Calculated properties

[r²SCAN+rVV10] bare Ir(111), surface Ir atom (bonded to 9 Ir, and to N of the adsorbate; 0.1 Å above the adsorbate-free surface's top heavy atom) beside reacted SiH2(NEt2)2 (split into C8H20N2Si (on Ir) and 2 × H (on Ir)), coverage 0.63 per nm² (remark: other products may be lower): minimum Ir–Ir bond length = 2.69 Å, longest Ir–Ir bond length = 2.81 Å, substrate–adsorbate bond distance d(Ir–N) = 2.27 Å